Calculated properties

According to r²SCAN + Landauer transport, P impurity at the hcp Ru (10-12)[1-210] symmetric tilt GB (substituting for Ru, 1.46 solute atoms per nm²) (remark: this method missed its lab check on pure metals' clean boundaries; may not be converged) has a solute-induced increase in specific grain boundary resistance of 0.003 fΩ m², a resistance–area product (RA) of 0.547 fΩ m², a mean electron reflection probability of 48.8 % and an areal Landauer conductance of 0.8919 ×10¹⁵ S/m².

According to PBEsol + Landauer transport, Cu at the Σ3 (111)[1-10] symmetric tilt grain boundary in bcc Mo (substituting for Mo, 2.91 solute atoms per nm²) (remark: the same calculation in r2SCAN missed its lab check on pure metals' clean boundaries; may not be converged) has a solute-induced increase in specific grain boundary resistance of 0.013 fΩ m², a resistance–area product (RA) of 0.786 fΩ m², a mean electron reflection probability of 49.6 % and an areal Landauer conductance of 0.6309 ×10¹⁵ S/m².

According to r²SCAN + Landauer transport, Si at the Σ9 (221)[1-10] symmetric tilt grain boundary in fcc Cu (substituting for Cu, 1.3 solute atoms per nm²) (remark: this method missed its lab check on pure metals' clean boundaries; may not be converged) has a solute-induced increase in specific grain boundary resistance of 0.014 fΩ m², a resistance–area product (RA) of 0.264 fΩ m², a mean electron reflection probability of 23.1 % and an areal Landauer conductance of 0.8765 ×10¹⁵ S/m².